Computed values

| Crystal | Symmetry | System | Method | Remark | Result |
|---|---|---|---|---|---|
| HfMg$_{2}$NP$_{3}$Ti | C2/m | - | GGA-PBEsol | - | density of states within about 0.4 eV of the Fermi level 0.206 states/eV per atom |
| BiInS | - | Te dopant on a S site in a sheet, sublattice concentration 1/12 | HSE | - | substitution energy 0.3 eV |
| Ge$_{2}$PtZr$_{2}$ | P4/mbm | - | HSE | - | density of states within about 0.2 eV of the Fermi level 0.396 states/eV per atom |
| Al$_{3}$Rh$_{2}$Ru | P4/mmm | Pb dopant on an Al site (8-fold site), sublattice concentration 1/12 | r2SCAN+rVV10+SOC | - | density of states within about 0.4 eV of the Fermi level 0.257 states/eV per atom |
| AgHfZn | - | film with its surfaces parallel to the (100) planes, approximately 8 Å thick, indexed in the unit cell of the ordered structure | vdW-DF2 | - | density of states within about 0.2 eV of the Fermi level 0.819 states/eV per atom |
| B$_{4}$CrTa | P6/mmm | - | PBEsol+DMFT | - | largest lasting moment of a d shell in the paramagnet 1.001 μB; largest instantaneous moment of a d shell 2.131 μB; mass enhancement of the quasiparticles 1.865 |
| TaAlN2 | P3m1 | - | PET-OMat-S (machine-learned potential) | - | shear modulus (Hill average) 99.37 GPa; Young's modulus (Hill average) 258.6 GPa; elastic constant C11 341.4 GPa; elastic constant C12 188.0 GPa; elastic constant C13 105.5 GPa; elastic constant C33 475.6 GPa |
| CdSe | Fm$\bar{3}$m | Bi dopant on a Se site, sublattice concentration 1/16 | optB88-vdW | doubtful: it includes the strain energy of another functional's geometry | substitution energy 1.9 eV |
| Ca2MnSbO6 | P21/m | - | r²SCAN | not the ground state | largest spin moment on one atom 3.481 μB |
| Ti3TaCoAl5 | P4mm | - | GGA-PBEsol | - | formation energy -0.4 eV/atom |
| O$_{8}$Sn$_{3}$Sr$_{2}$(110) surface | C2/m | t$_{film}$ = 5.6 Å | HISS | - | computed smallest direct gap 4.493 eV |
| OPb$_{4}$S$_{7}$ | R3 | - | OFR2 | doubtful: it includes the strain energy of another functional's geometry | energy of mixing from PbO2 and PbS2 in the Pa-3 structure 98.50 meV/atom |
| AlGa$_{2}$NP$_{2}$ | Cm | neutral vacant Ga site (site 1 of 4), 36-atom cell, chemical potentials of the pure elements | GGA-PBEsol | - | formation energy 0.7 eV |
| orthorhombic GeMgN$_{2}$ | - | Au dopant on a Mg site, sublattice concentration 1/8 | MACE-MPA-0 (machine-learned potential) | - | substitution energy 4.9 eV |
| AgAu$_{3}$Ba$_{3}$In$_{2}$ | Cm | - | PET-MAD-S 1.6 (machine-learned potential) | - | formation energy -0.7 eV/atom |
| Ag3Zn2F8 | C2/m | (110) surface, 11.1 Å film | HSE12s | doubtful: it includes the strain energy of another functional's geometry | surface energy 0.1 J/m2 |
| InRh$_{4}$Sn$_{6}$(001) surface | I$\bar{4}$2m | t$_{film}$ = 4.8 Å | GGA-PBEsol | - | surface energy 1.2 J/m2 |
| Ga$_{4}$Sr$_{3}$(100) surface | Immm | t$_{film}$ = 4.3 Å | GGA-PBEsol | - | density of states within about 0.2 eV of the Fermi level 0.588 states/eV per atom |
| Ca$_{2}$Pd$_{6}$Sb(100) surface | C2/m | t$_{film}$ = 19.0 Å | r²SCAN | - | work function 3.9 eV |
| InIr$_{2}$Ti$_{2}$ | P4/mbm | - | optB88-vdW | - | density of states within about 0.4 eV of the Fermi level 0.672 states/eV per atom |
| CrPt$_{5}$(110) surface | P4/mmm | t$_{film}$ = 5.7 Å | GGA-PBEsol | doubtful: the cells may differ in a second way, such as a distortion that only some of them made, so their differences needn't come from the stated change | net magnetic moment 0.2 μB/atom |
| MoSe$_{2}$Te$_{4}$W$_{2}$ | P$\bar{6}$m2 | Fe dopant on a Mo site, sublattice concentration 1/4 | r2SCAN+rVV10 | - | substitution energy 2.4 eV |
| InS$_{4}$Se$_{4}$Ta$_{4}$ | F$\bar{4}$3m | - | TM | - | density of states within about 0.4 eV of the Fermi level 0.560 states/eV per atom |
| V5MnRu6 | Cmmm | - | HSE | not the ground state | net magnetic moment 0.7 μB/atom |